DFT results

H-terminated Si(111) with one H per top-layer Si atom, etch step (*Si)SiF3 + HF(g) → *SiH + SiF4(g) (HF breaking the last Si-Si back bond; once the site has reacted with 2 HF), 1.15 nm² cell
functional: ωB97M-V//r²SCAN+rVV10
remark: r2SCAN+rVV10 missed its lab check on barriers
activation energy from the adsorbed state: 1.76 eV
TS energy relative to separated reactants: 1.54 eV
reverse barrier height referenced to the adsorbed products: 3.54 eV

reaction CH<sub>3</sub>C(O)CHO* + O* → CH<sub>3</sub>C(O)CO* + OH* on the Cu(111) surface
functional: r²SCAN+rVV10//rev-vdW-DF2
remark: not checked against measurements
reaction energy relative to isolated adsorbed species, without coadsorbate interactions: 0.07 eV

bare ruthenium(0001), tetrakis(tert-butoxo)hafnium adsorbed on a full inhibitor layer of acetic acid (bound by AcOH → C2H3O2* + ½ H2; 7.6 per nm²), 1.57 nm² cell
functional: optB88-vdW//r²SCAN+rVV10
remark: not checked against measurements
energy change on adsorption of the intact molecule (negative if bound): -1.01 eV

gas-phase ion-pair formation e⁻ + SbH2(OiPr) → SbH2⁻ + OiPr⁺ (rearranged) + e⁻
functional: B2GP-PLYP-D3(BJ)//ωB97X-D3(BJ)
remark: not checked against measurements
thermochemical reaction threshold ΔE(0 K): 7.16 eV

Ti(CH<sub>3</sub>)Cl(ads) on TiN(100) with N/Ti termination
functional: rev-vdW-DF2
adsorbate net charge from Bader charge analysis: -0.11 e
work function shift on adsorption at 1 adsorbate per 1.07 nm²: 0.37 eV
highest-frequency harmonic mode of the adsorbate: 3046 cm-1

clean Ga-adatom GaN(000-1)-(2×2) surface, reaction Al(CH3)3(g) → Al(CH3)2* + CH3* (dissociative adsorption; Al(CH3)2 goes to the N rest atom and CH3 to the Ga adatom) at an adatom and the nearest rest atom (bare Ga and bare N), 1.05 nm² cell
functional: rev-vdW-DF2//r²SCAN+rVV10
remark: r2SCAN+rVV10 missed its lab check on barriers; a barrierless path may exist
activation energy from the adsorbed state: 0.02 eV
transition state energy with respect to the isolated reactants: -2.35 eV
reverse activation barrier E<sub>a</sub>(rev): 1.12 eV

a-InGaZnO<sub>4</sub> at a low density of 5.24 g/cm³, O atom (bonded to 1 In, 1 Ga and 1 Zn; 2.70 Å from the defect) at an O vacancy holding two H (charge +2; as one H on metal and a hydroxyl; the missing O was bonded to 2 Ga and 2 Zn; nearest metals Ga at 1.8 Å, Ga at 1.9 Å, Zn at 2.6 Å, Zn at 3.4 Å and Zn at 3.6 Å)
functional: DFT (r2SCAN)
remark: such values missed their lab check; a learned potential made the glass; includes a lasting rearrangement of the glass
¹⁷O quadrupolar coupling constant C_Q: 5.13 MHz
quadrupolar asymmetry: 0.83

short-circuited TiB<sub>2</sub>/wz-GaN/TiB<sub>2</sub> heterostructure (Ti-terminated electrodes, all layers (0001)-oriented), 8 cation planes thick, AlB2-type TiB2 strained to fit the film, abrupt single-domain model, planes counted from the interface that the polarization points away from
functional: r²SCAN+rVV10
remark: not checked against measurements; the electrode is strained by up to 5.2%
out-of-plane polar cation–anion displacement in cation layer 1: 0.63 angstrom
out-of-plane polar cation–anion displacement in cation layer 2: 0.65 angstrom
out-of-plane polar cation–anion displacement in cation layer 3: 0.65 angstrom
out-of-plane polar cation–anion displacement in cation layer 4: 0.65 angstrom
out-of-plane polar cation–anion displacement in cation layer 5: 0.65 angstrom
out-of-plane polar cation–anion displacement in cation layer 6: 0.65 angstrom